With HSEsol, we obtain for monoclinic Rb2BaCa2ThO6 [No. 12] a formation energy of -2.75 eV/atom.

With r2SCAN meta-GGA, we obtain for orthorhombic BaLu2O4 [No. 62] a compression modulus of 135 GPa.

With r2SCAN meta-GGA, we obtain for Zr2SnO2 [I4/mmm] a formation energy of -2.35 eV/atom.

Calculations on monoclinic PbHfO3 (100) [No. 14] with r2SCAN meta-GGA yield a surface energy per unit area of 0.07 J m⁻².

With r2SCAN meta-GGA, we obtain for hexagonal Mo3Co2Si3 [No. 193] an average volume per atom of 12.7 Å3/atom.

Calculations on RbK2VO4 [Pnma] with HSE06 hybrid DFT yield a theoretical E_g^dir of 5.64 eV and a theoretical E_gap with SO coupling of 5.64 eV.

Calculations on triclinic TlGa5(OH)6F12 [No. 2] with HSE06 hybrid DFT yield a theoretical VBM–CBM gap of 4.45 eV.

Calculations on rhombohedral MgTe6O13 [No. 148] with r2SCAN meta-GGA yield a ρ of 5.76 g/cm3, an energy above the lowest-energy combination of other phases of 1 meV/atom and a cohesive energy of 3.89 eV/atom.

With RPBE, we obtain for hexagonal Sc2Co3Si (10-12) [No. 194] (remark: on (10−12), next to Co and Sc, at a higher saddle than the lowest, with the bond at 1.27 Å) a RPBE transition-state energy for N2 dissociation of 0.01 eV.

With r2SCAN meta-GGA, we obtain for cubic Mg3Ir8Ge4 [No. 221] a ρ of 14.67 g/cm3, an energy above the lowest-energy combination of other phases of 68 meV/atom, a cohesive energy of 5.49 eV/atom and a total density of states (TDOS) at E_F of 0.15 per eV per atom.

With HSE06 hybrid DFT, we obtain for K2CaSiO4 [Pca21] a theoretical E_g^dir of 5.33 eV.

Calculations on trigonal GeSi3As [No. 164] with r2SCAN+D4 yield an average volume per atom of 20.7 Å3/atom.

With r2SCAN meta-GGA, we obtain for Ir2GaAl [Fm-3m] an RMS Fermi velocity v_F,rms of 6.97 10⁵ m/s, an ω_p,a of 4.59 eV, an intraband plasma frequency for b-axis polarisation of 4.59 eV and a c-axis plasma frequency of 4.59 eV.

Calculations on monoclinic CsSc4S6 [No. 11] with r2SCAN meta-GGA yield a modulus of rigidity (G) of 21 GPa and a modulus of elasticity of 55 GPa.

With r2SCAN meta-GGA, we obtain for hexagonal Y2ZnSe4 [No. 186] a magnetization M of 0.00 Bohr magnetons per atom.

Measurements on GeO2 (P42/mnm) find a band gap of 4.68 eV (rutile) and a density of 6.229 g/cm³ (tetragonal). With r2SCAN0, we obtain for rutile GeO2 [No. 136] a theoretical E_g^dir of 5.43 eV, a ρ of 6.40 g/cm3 and an energy above the lowest-energy combination of other phases of -552 meV/atom.